Simulation summary

LDA run on YIr2P2, (100) film, about 8 Å thick (on the ordered crystal's own axes) finished: work function = 4.5 eV